Calculated properties

formula  symmetry  system  theory  remark  result
α-quartz silicon(IV) oxide  P3221  copper substituting for silicon, charge 0, spin 3/2, about C2 symmetry, nucleus: O with 1 Si at 1.63 Å and 1 Cu at 1.79 Å, 1.79 Å from the atom with the most spin, mean of 2 alike  r2SCAN on HSE06 geometries  in a test radical the isotropic part was over 25% off the all-electron value  isotropic ¹⁷O HFCC -24.8 MHz; ¹⁷O anisotropic HFCC A_aniso (A∥ = A_iso + 2A_aniso) -13.2 MHz
monoclinic hafnium(IV) oxide  -  pair made of carbon substituting for oxygen and fluorine substituting for oxygen, charge +2, spin 1/2, on the O site with 3 Hf at a mean 2.08 Å and the O site with 3 Hf at a mean 2.08 Å, about C1 symmetry, nucleus: O with 4 Hf at 2.12 to 2.25 Å, 3.19 Å from the atom with the most spin  HSE06 hybrid DFT  -  isotropic ¹⁷O HFCC -6.54 MHz; ¹⁷O anisotropic HFCC A_aniso (A∥ = A_iso + 2A_aniso) -2.12 MHz; C_Q(¹⁷O) -0.87 MHz; electric field gradient asymmetry parameter 0.54; atomic spin population (Voronoi partitioning) 0.018 electrons; integrated s spin density inside the atomic PAW sphere 0.001 electrons